Computed values

formula & system & functional & remark & thermochemical reaction threshold ΔE(0 K) [eV] \\
\hline
electron-induced ion-pair dissociation of gaseous W(C6H6)(CO)3 into CO⁺ and W(C6H6)(CO)2⁻ & - & B2GP-PLYP-D3(BJ)//ωB97X-D3(BJ) & not checked against measurements & 15.33 \\
the gas-phase dissociative ionization e⁻ + AsH2Br → AsH2⁺ + Br + 2 e⁻ & - & ωB97M-V//ωB97X-D3(BJ) & not checked against measurements & 11.83 \\
gas-phase ion-pair formation e⁻ + Ru(EtCp)Et(CO)2 → RuEt(CO)2⁺ + EtCp⁻ + e⁻ & - & B2GP-PLYP-D3(BJ)//ωB97X-D3(BJ) & not checked against measurements & 9.45 \\
gas-phase ion-pair formation e⁻ + n-C6H14 → nBu⁺ (rearranged) + C2H5⁻ + e⁻ & parent molecule: hexane & CCSD(T)//ωB97X-D3(BJ) & not checked against measurements & 11.09 \\
formation of the IrCl⁺/O⁻ ion pair in electron collisions with free IrOCl molecules & - & B2GP-PLYP-D3(BJ)//ωB97X-D3(BJ) & not checked against measurements & 13.31 \\
gas-phase dissociative electron attachment e⁻ + GaMeCl → GaMe + Cl⁻ & - & CCSD(T)//ωB97X-D3(BJ) & not checked against measurements & -0.67 \\
gas-phase dissociative electron attachment e⁻ + (SiMe2OMe)2O → CH3Si(O)(CH3)OSi(CH3)2OCH3⁻ + CH3 & parent molecule: 1,3-dimethoxytetramethyldisiloxane & PBE0-D3(BJ)//ωB97X-D3(BJ) & not checked against measurements & 0.63 \\
Cl atom elimination upon electron attachment to isolated MoO2Cl2(OH2) yielding MoO2Cl(OH2)⁻ as fragments held weakly together & - & PBE0-D3(BJ)//ωB97X-D3(BJ) & not checked against measurements; a ground state's spin is unsure & 1.55 \\
the gas-phase dissociative ionization e⁻ + GeH2F2 → GeHF2⁺ + H + 2 e⁻ & - & PBE0-D3(BJ)//ωB97X-D3(BJ) & not checked against measurements & 12.42 \\
the gas-phase dissociative ionization e⁻ + IrOCl3 → IrOCl2 + Cl⁺ + 2 e⁻ & - & r2SCAN-D4//ωB97X-D3(BJ) & not checked against measurements & 15.28 \\
gas-phase DI channel e⁻ + Nb(SiH3)F4 → 2e⁻ + Nb(SiH3)F3⁺ + F & - & B2GP-PLYP-D3(BJ)//ωB97X-D3(BJ) & not checked against measurements; a ground state's spin is unsure & 13.06 \\
electron-impact ion-pair formation from gas-phase NiI(NH2) yielding NiI⁺ and NH2⁻ & - & B2GP-PLYP-D3(BJ)//ωB97X-D3(BJ) & not checked against measurements; a ground state's spin is unsure; an electronic state is unsure & 10.96 \\
gas-phase dissociative ionization e⁻ + GeMeF → GeMe⁺ + F + 2 e⁻ & - & PBE0-D3(BJ)//ωB97X-D3(BJ) & not checked against measurements & 12.33 \\
gas-phase dissociative electron attachment e⁻ + SnMe3(SiMe3) → SnMe2(SiMe3)⁻ + CH3 & - & r2SCAN-D4//ωB97X-D3(BJ) & not checked against measurements & 1.03 \\
fragmentation of an isolated AlCl(OH) molecule into AlCl⁻ and OH upon electron attachment & - & CCSD(T)//ωB97X-D3(BJ) & not checked against measurements & 3.26 \\
the gas-phase dissociative ionization e⁻ + WClBr2 → WClBr + Br⁺ + 2 e⁻ & - & B2GP-PLYP-D3(BJ)//ωB97X-D3(BJ) & not checked against measurements; a ground state's spin is unsure & 15.59 \\
dissociative electron attachment to gas-phase AlBr producing Al⁻ and Br & - & PBE0-D3(BJ)//ωB97X-D3(BJ) & not checked against measurements & 3.94 \\
the gas-phase dissociative ionization e⁻ + TiHCl2 → TiCl2 + H⁺ + 2 e⁻ & - & ωB97M-V//ωB97X-D3(BJ) & not checked against measurements & 15.87 \\
the gas-phase dissociative ionization e⁻ + CH3CF=CH2 → CH2=CF⁺ + CH3 + 2 e⁻ & parent molecule: 2-fluoropropene & r2SCAN-D4//ωB97X-D3(BJ) & - & 13.06 \\
the gas-phase dissociative ionization e⁻ + Si(OH)3(OEt) → Si(OH)2(OEt) + OH⁺ + 2 e⁻ & - & CCSD(T)//ωB97X-D3(BJ) & not checked against measurements & 18.85 \\
gas-phase ion-pair formation e⁻ + HfCp2(NH2)2 → HfCp(NH2)2⁺ + Cp⁻ + e⁻ & - & PBE0-D3(BJ)//ωB97X-D3(BJ) & not checked against measurements & 7.62 \\
fragmentation of an isolated B(SiH3)2 molecule into B(SiH3)⁻ and SiH3 upon electron attachment & - & PBE0-D3(BJ)//ωB97X-D3(BJ) & not checked against measurements & 2.38 \\
the gas-phase ion-pair formation e⁻ + Ir(NH2)3 → Ir(NH2)2⁺ + NH2⁻ + e⁻ & - & B2GP-PLYP-D3(BJ)//ωB97X-D3(BJ) & not checked against measurements; a ground state's spin is unsure & 10.83 \\
gas-phase dissociative electron attachment e⁻ + TiCp(NMe2) → Ti(NMe2)⁻ + Cp & - & ωB97M-V//ωB97X-D3(BJ) & not checked against measurements & 3.60 \\